DFT (r2SCAN) predicts that AgAu3Hg2O8 in P-1 has a mean Au–neighbor distance (4 nearest neighbors) of 2.003 Å. DFT (PBEsol) gives Eu₂Cu₃AuGe₄ in No. 21 a mean Au–neighbor distance (4 nearest neighbors) of 2.546 Å.